First-principles data

SnGd2I2 (P-3m1) was studied in r²SCAN+rVV10, where its rms displacement at 298 K (Gd, c) equals 0.104 Å, its rms displacement at 298 K (Gd, perpendicular to c) equals 0.095 Å, its rms displacement at 298 K (Sn, c) equals 0.096 Å, its rms displacement at 298 K (Sn, perpendicular to c) equals 0.091 Å, its rms displacement at 298 K (I, c) equals 0.111 Å and its rms displacement at 298 K (I, perpendicular to c) equals 0.121 Å.
Ru2TiSr6O12 (C2/m) was studied in r²SCAN, where its rms displacement at 298 K (Ru, a) equals 0.049 Å, its rms displacement at 298 K (Ru, b) equals 0.049 Å, its rms displacement at 298 K (Ru, c) equals 0.056 Å, its rms displacement at 298 K (O, a) equals 0.090 Å, its rms displacement at 298 K (O, b) equals 0.089 Å and its rms displacement at 298 K (O, c) equals 0.085 Å.
Within r²SCAN, Al3Pd2La (P6/mmm) is found to have a rms displacement at 298 K (La, c) of 0.081 Å, a rms displacement at 298 K (La, perpendicular to c) of 0.075 Å, a rms displacement at 298 K (Pd, c) of 0.078 Å, a rms displacement at 298 K (Pd, perpendicular to c) of 0.094 Å, a rms displacement at 298 K (Al, c) of 0.082 Å and a rms displacement at 298 K (Al, perpendicular to c) of 0.087 Å.
CaSc3B4O12 (R32) was studied in r²SCAN, where its rms displacement at 298 K (O, c) equals 0.108 Å and its rms displacement at 298 K (O, perpendicular to c) equals 0.091 Å.